DFT results

When tetragonal LaNiGe3 (100) (I4mm, No. 107) (4.4 Å film) is calculated with HISS, the calculated electronic band gap is 0.00 eV.
We ran hybrid DFT (HSE06) on the (010) surface of Ti4CuSi4 (C2/m) (7.2 Å film) and found that its calculated electronic band gap is 0.00 eV.
When Cd3Mg2S4Se (Imm2) is calculated with DFT (LDA), the calculated electronic band gap is 0.19 eV.
We ran HISS on tetragonal Hf2ZnIn (110) (P4/mmm, No. 123) (8.5 Å film) and found that its calculated electronic band gap is 0.00 eV.
We ran hybrid DFT (HSE06) on tetragonal Y2PtAl (110) (P4/mmm, No. 123) (5.0 Å film) and found that its calculated electronic band gap is 0.00 eV.
When tetragonal YRh2B2C (I4/mmm, No. 139) is calculated with DFT (PBEsol), the calculated electronic band gap is 0.00 eV.
When tetragonal Cr8Ru (110) (I4/mmm, No. 139) (18.1 Å film) is calculated with optB86b-vdW, the calculated electronic band gap is 0.00 eV.
When trigonal UCu2As2 (11-20) (P-3m1, No. 164) (4.0 Å film) is calculated with hybrid DFT (HSE06) (remark: doubtful), the calculated electronic band gap is 0.69 eV.
When hexagonal BaMg3 (P6_3/mmc, No. 194) is calculated with SCAN+rVV10, the calculated electronic band gap is 0.00 eV.
When tetragonal Ag3AuIn8 (P422, No. 89) is calculated with DFT (PBEsol), the calculated electronic band gap is 0.00 eV.
When a thin (110)-oriented layer of Al2PAs (about 8 Å thick) is calculated with optB88-vdW, the calculated electronic band gap is 1.37 eV.
When the (11-20) surface of MoRu4Co (P-6m2) (8.1 Å film) is calculated with DFT (PBEsol), the calculated electronic band gap is 0.00 eV.
We ran r2SCAN50 on monoclinic Mg4CdHgZn2Se8 (Pm, No. 6) and found that its calculated electronic band gap is 4.24 eV.
When tetragonal Y3ScAg2 (110) (P4/mmm, No. 123) (10.1 Å film) is calculated with HSEsol, the calculated electronic band gap is 0.00 eV.
When the (010) surface of Mo2P3As (Cm) (4.7 Å film) is calculated with hybrid DFT (HSE06), the calculated electronic band gap is 0.00 eV.
When monoclinic SrMnZrN3 (001) (P2_1/m, No. 11) (14.6 Å film) is calculated with hybrid DFT (HSE06), the calculated electronic band gap is 0.00 eV.
When PtSeTe (P21/m) is calculated with rev-vdW-DF2, the calculated electronic band gap is 0.00 eV.
When orthorhombic Sc3AlN4 (Pmmn, No. 59) is calculated with HSE03, the calculated electronic band gap is 1.14 eV.
We ran HSE06+D3(BJ) on an atomically thin sheet of monoclinic Hf2ZrV2Se10 (C2/m, No. 12) (2 layers) and found that its calculated electronic band gap is 0.00 eV.
We ran HISS on tetragonal B2NP (100) (P-4m2, No. 115) (13.0 Å film) and found that its calculated electronic band gap is 1.46 eV.
We ran DFT (LDA) on an atomically thin sheet of orthorhombic WMoS3Se (Pmn2_1, No. 31) (2 layers) and found that its calculated electronic band gap is 1.24 eV.
When tetragonal Cs2OsO2Cl4 (100) (I4/mmm, No. 139) (7.2 Å film) is calculated with DFT (PBEsol), the calculated electronic band gap is 1.62 eV.
When Ba2Sr2HfTiS8 (Amm2) is calculated with vdW-DF-cx, the calculated electronic band gap is 0.16 eV.
We ran HISS on antipolar orthorhombic ZrO2 (010) (5.0 Å film) and found that its calculated electronic band gap is 5.92 eV. When bulk ZrO2 (phase not stated) is measured, the band gap is 5.8 eV.